According to PBEsol, Co substituting for Ru at the Σ5 (310)[001] symmetric tilt grain boundary in CsCl-type RuAl (one solute atom per 0.84 nm²) (remark: not checked against measurements) has a solute segregation energy to the energetically preferred site from a substitutional site in bulk RuAl (negative if bound) of 0.34 eV.